DFT results

Within hybrid DFT (HSE06), the Ag-Li pair (AgZn–LiZn) in wurtzite zinc(II) oxide [P6₃mc] (charge 0, spin 1, about Cs symmetry) is found to have a net spin magnetization summed over all Ag sites of 0.59 electrons, a net spin magnetization summed over all Li sites of 0.00 electrons, a net spin magnetization summed over all O sites of 1.38 electrons and a net spin magnetization summed over all Zn sites of 0.04 electrons.